First-principles data

Compound; Space group; Functional; Remark; Effective mass of electrons [m_0]
hexagonal LiKSe; P-6m2; r²SCAN; -; 0.32
orthorhombic NbCuAuAgTe4; P222; r²SCAN; -; 0.88
monoclinic SbSAt; P2_1/m; LDA+SOC; doubtful; 0.12
CaSnCl4; C2/m; LDA; -; 0.83
rhombohedral CaB2GeO6; R-3; HLE16; doubtful; 1.69
trigonal magnesium metaphosphate; P-31m; MS-PBEl; -; 0.44
monoclinic Sb2SO6; C2/c; r²SCAN; -; 1.13
rhombohedral AlScBiLaO6; R3; r²SCAN; -; 0.47
orthorhombic CdBeSSe; Pmc2_1; LDA; -; 0.18
CsNaPtH2; R3m; WC; -; 0.68
rhombohedral Zn3CdS2Te2; R3m; r²SCAN; doubtful: the gap is so narrow that the bands may be inverted; 0.12
Ba2Pb3SnS6; C2; WC; -; 0.20
trigonal Rb3ClBr2; P-3m1; TM; -; 0.40
MgGeN2; R3m; GGA-PBEsol; doubtful: the gap is so narrow that the bands may be inverted; 0.10
triclinic Bi2AsPSe8; P1; rVV10; -; 0.39
rhombohedral CdBaS2O8; R-3; r²SCAN; -; 0.61